First-principles data

| compound | space group | system | lab value | method | remark | result |
|---|---|---|---|---|---|---|
| zincblende HgS | - | under uniaxial strain of +1% in the [001] direction, other dimensions fixed | - | optPBE-vdW | - | lowest optical phonon at the zone centre (negative if imaginary) 145.4 cm⁻¹ |
| rhombohedral Sb2Se2Te | R3m | ε_[1-100] = -2.4%, uniaxial | - | rVV10 | - | lowest optical phonon at the zone centre (negative if imaginary) 43.70 cm⁻¹ |
| monoclinic InAl3N3Sb | Pm | - | - | DFT (r2SCAN) | - | lowest optical phonon at the zone centre (negative if imaginary) 66.00 cm⁻¹ |
| wolframite-type MgWO4 | P2/c | +1% biaxial strain in the (001) plane | - | hybrid DFT (HSE06) | - | lowest optical phonon at the zone centre (negative if imaginary) 93.62 cm⁻¹ |
| orthorhombic GaAlSb2 | Pmc21 | - | - | DFT (LDA) | - | lowest optical phonon at the zone centre (negative if imaginary) 38.19 cm⁻¹ |
| pyrochlore Ca2Ta2O7 | - | pressure: 7.5 GPa | - | GAM | - | lowest optical phonon at the zone centre (negative if imaginary) -33.26 cm⁻¹; mean electronic relative permittivity 4.825; long-wavelength refractive index (mean over directions) 2.197; birefringence (extraordinary less ordinary index) 0.000 |
| trigonal ZrMn2O6 | P-31m | - | - | DFT (r2SCAN) | not the ground state | lowest optical phonon at the zone centre (negative if imaginary) 197.6 cm⁻¹ |
| orthorhombic La2NiZn | Amm2 | pressure: 1.5 GPa | - | hybrid DFT (HSE06) | - | lowest optical phonon at the zone centre (negative if imaginary) 45.23 cm⁻¹ |
| cubic spinel CdIn2O4 | - | - | - | vdW-DF-cx | - | lowest optical phonon at the zone centre (negative if imaginary) 72.99 cm⁻¹ |
| MgCr2SnO6 | R3 | on the lattice of MnCr2SnO6 | - | DFT (r2SCAN) | - | lowest optical phonon at the zone centre (negative if imaginary) 198.3 cm⁻¹ |
| In2Se | P-3m1 | -0.5% biaxial strain in the (11-20) plane | - | DFT (PBEsol) | - | lowest optical phonon at the zone centre (negative if imaginary) 85.81 cm⁻¹ |
| rhombohedral Mg2Cd2ZnTe5 | R3m | - | - | DFT (PBEsol) | - | lowest optical phonon at the zone centre (negative if imaginary) 20.25 cm⁻¹ |
| ScNi4In | Cmmm | - | - | DFT (r2SCAN) | - | lowest optical phonon at the zone centre (negative if imaginary) 39.94 cm⁻¹ |
| Sr2RuGa | R3m | at 4.5 GPa | - | hybrid DFT (HSE06) | - | lowest optical phonon at the zone centre (negative if imaginary) 82.35 cm⁻¹ |
| tetragonal NaAg4Br5 | I4/mmm | under biaxial strain of +0.8% in the (001) plane | - | MACE-MPA-0 (machine-learned potential) | - | lowest optical phonon at the zone centre (negative if imaginary) 19.74 cm⁻¹ |
| cubic ZnTe | F-43m | +2.25% shear, axes [110] and [001] | unstrained ZnTe (F-43m): thermal conductivity = 0.18 W/(cm K) (300 K, lattice part) | DFT (PBEsol) | - | lowest optical phonon at the zone centre (negative if imaginary) 179.9 cm⁻¹; mean lattice thermal conductivity at 300 K 22.58 W/(m K); mean lattice thermal conductivity at 300 K with a single isotope of each element 23.86 W/(m K) |
| RbGaC2O6 | R-3 | - | - | DFT (r2SCAN) | - | lowest optical phonon at the zone centre (negative if imaginary) 81.97 cm⁻¹; mean electronic relative permittivity 2.615; long-wavelength refractive index (mean over directions) 1.617; birefringence (extraordinary less ordinary index) -0.194 |
| trigonal Sn3Pb3Si2 | P3m1 | - | - | DFT (LDA) | - | lowest optical phonon at the zone centre (negative if imaginary) 22.41 cm⁻¹ |
| CaMgBiCl | R-3m | - | - | HSE06+D3 | - | lowest optical phonon at the zone centre (negative if imaginary) 49.30 cm⁻¹ |
| cubic HfRhCuSn | F-43m | - | - | DFT (LDA) | - | lowest optical phonon at the zone centre (negative if imaginary) 107.0 cm⁻¹ |
| LaLuScCu3 | I4/mmm | - | - | MACE-MPA-0 (machine-learned potential) | - | lowest optical phonon at the zone centre (negative if imaginary) 24.77 cm⁻¹ |
| CdSnZn2Te4 | C2/m | - | - | PET-OMat-S (machine-learned potential) | - | lowest optical phonon at the zone centre (negative if imaginary) 28.70 cm⁻¹ |
| orthorhombic Ca6Cu2AuBi3 | Immm | - | - | DFT (PBEsol) | - | lowest optical phonon at the zone centre (negative if imaginary) 34.31 cm⁻¹ |
| TeSe2 | C2 | - | - | PET-OMat-S+D3(BJ) (machine-learned potential) | doubtful: it relaxed to a cell whose proportions differ from the given one's by over 8% | lowest optical phonon at the zone centre (negative if imaginary) 81.88 cm⁻¹ |